Computed values

crystal  space group  system  theory  volume [Å^3/atom]
TiHfCN  P4/mmm  +1% biaxial strain in the (001) plane  DFT (PBE)  11
ordered W₀.₅Mo₀.₅O₃  I4/mmm, tetragonal  -  DFT-LDA  13